DFT results

HSE06 on r2SCAN geometries gives an O atom (bonded to 2 Ga and 2 Zn; 2.61 Å from the defect) at an O vacancy (charge 0; the missing O was bonded to 1 In, 2 Ga and 1 Zn; nearest metals In at 1.2 Å, Ga at 1.7 Å, Ga at 2.3 Å, Zn at 2.6 Å and In at 3.6 Å) in melt-quenched amorphous InGaZnO4 (quench rate 270 K/ps) (remark: such values missed their lab check; a learned potential made the glass) a ¹⁷O quadrupole coupling constant (C_Q) of 3.45 MHz.